Simulation summary

Li2NiMn2AlO8 (C2/m) by r²SCAN → density 4.28 g/cm³, energy above competing phases 1 meV/atom, cohesive energy 5.11 eV/atom
Al₂Ge (P4̄m2) by r²SCAN → net moment 0.00 μB/atom